Formula	Symmetry	Theory	E_f [eV/atom]
Ta2Ge	I4/mcm	r2SCAN+D3(BJ)	-0.35